First-principles data

Task: estimate the DFT-r2SCAN result for Br6PRb (space group C2/m, monoclinic).
Answer: mean atomic volume 34.7 Å3/atom

Task: estimate the DFT-PBEsol result for Al2BGa2N5 (space group Imm2, orthorhombic).
Answer: ΔH_f -0.88 eV per atom